Task: estimate the r2SCAN+rVV10 with HSE06 band edges result for a zinc-on-tellurium antisite (ZnTe) in zinc-blende ZnTe.
Answer: transition level above valence band (-1/-2) 1.88 eV and transition level below conduction band (-1/-2) 0.44 eV

Q: What does r2SCAN+rVV10 with HSE06 band edges give for a sulfur-on-cadmium antisite (SCd) in Cd₄Te₃S [No. 31] (at (0, 0.83, 0.46) on Wyckoff site 2a, growth optimized to form this defect) (remark: further charges may be stable)?
A: The formation energy with Fermi level in mid gap is 2.30 eV.

Task: estimate the HSE06 result for Hf migration by the interstitial mechanism in ZrO2 [P21/c] (monoclinic, charge +4).
Answer: migration barrier (along [1 0 0]) 2.09 eV

Task: estimate the r2SCAN with HSE06 band edges result for a vanadium dopant on a titanium site in monoclinic Bi₄Ti₃O₁₂ (2a position with (x, y, z) = (0.58, 0.25, 0.36)).
Answer: zero phonon line (hole capture at charge 0) 2.27 eV, relaxation energy (hole capture at charge 0) 0.81 eV, mean phonon energy (hole capture at charge 0) 68 meV, lower bound on the Huang Rhys factor (hole capture at charge 0) 11.9, classical barrier to nonradiative capture (hole capture at charge 0) 0.65 eV and emission peak if radiative (hole capture at charge 0) 1.46 eV

Task: estimate the r2SCAN with HSE06 band edges result for a phosphorus dopant on a silicon site (PSi) in Y₄Si₂O₇S₃ [No. 141].
Answer: transition level above valence band (+1/-1) 2.83 eV and transition level below conduction band (+1/-1) 0.70 eV

Task: estimate the r2SCAN result for a neutral Nb vacancy in NbFeGe [Amm2] (site 2a at 0 0 0, Nb-rich).
Answer: formation energy 2.02 eV

Task: estimate the r2SCAN with HSE06 band edges result for an oxygen dopant on a phosphorus site (OP) in lithium beryllium phosphide (LiBeP) [No. 129] (under the most favorable growth conditions for the defect).
Answer: formation energy with Fermi level at valence band top (charge +1) 1.16 eV, formation energy with Fermi level at valence band top (charge -2) 5.81 eV and formation energy with Fermi level at valence band top (charge -3) 8.19 eV

Task: estimate the r2SCAN with HSE06 band edges result for a zirconium monovacancy (VZr) in strontium zirconium titanium oxide (Sr₄Zr₃TiO₁₂) [No. 2] (Wyckoff site 1b, x = 0, y = 0, z = 0.5, growth conditions minimizing the defect formation energy) (remark: further charges may be stable).
Answer: formation energy with Fermi level in mid gap 2.47 eV